tetragonal CuInSnSe4 (space group #82) was studied in r2SCAN+rVV10 and r2SCAN, where its mean longitudinal polar phonon equals 23 meV.

Within r²SCAN, triclinic BiCuMo2O8 (space group #1) (remark: signs depend on the cell's orientation) is found to have a piezoelectric stress coefficient (e21) of -0.37 C/m², a piezoelectric stress coefficient (e22) of -0.11 C/m², a piezoelectric stress coefficient (e23) of -0.53 C/m², a piezoelectric stress coefficient (e24) of -0.26 C/m², a piezoelectric stress coefficient (e25) of -0.21 C/m² and a piezoelectric stress coefficient (e26) of -0.33 C/m².

monoclinic MnAsSe4 (space group #12) (T = 300 K) was studied in r2SCAN+rVV10, where its cubic forces at classical thermal displacements percent of harmonic equals 19, its four phonon percent of heat carrying phonons scattering equals 6 and its tunnelling percent of conductivity equals 1.

Hole carriers in tetragonal LiGeBO4 (space group #82) was studied in r2SCAN+SOC, where its highest power factor over relaxation time (300 K) equals 31 ×10¹⁰ W/(m K² s), its highest power factor over relaxation time (600 K) equals 38 ×10¹⁰ W/(m K² s) and its highest power factor over relaxation time (900 K) equals 38 ×10¹⁰ W/(m K² s).